formula & symmetry & system & method & result \\
\hline
RbGeVCl6 & P312 & neutral Ge interstitial, 27-atom cell, from the pure elements & DFT (PBEsol) & E$_f$ 1.81 eV \\
HfLi$_2$TeO$_6$ & R3, no. 146 & neutral vacant O site (4-fold site), 70-atom cell, μ$_i$ = μ$_i$(pure element) & DFT (r2SCAN) & E$_f$ 3.22 eV \\
Ag$_2$Mg$_4$Sr & P4$_2$/mnm, no. 136 & - & HSE12s & near-Fermi-level density of states (DOS, window half-width ≈ 0.4 eV) 0.366 states/eV per atom \\
CuRu$_2$Ti$_3$ & P4/mmm, no. 123 & Pd-for-Cu substitution, 1 in every 4 substituted & hybrid DFT (HSE06) & near-Fermi-level density of states (DOS, window half-width ≈ 0.4 eV) 0.406 states/eV per atom \\